DFT-PBEsol predicts that RaAgSF (P4/nmm) has a bulk modulus of 59 GPa.
EAM (force field) gives Fe5Cu3 (R-3m) a bulk modulus of 126 GPa.
PET-OMat-S (machine-learned potential) predicts that V2MoSi2 (P4/mbm) has a bulk modulus of 195 GPa.
MACE-MPA-0 (machine-learned potential) predicts that monoclinic Pb₂Sn₂SeTe₃ (C2/m) has a bulk modulus of 38 GPa.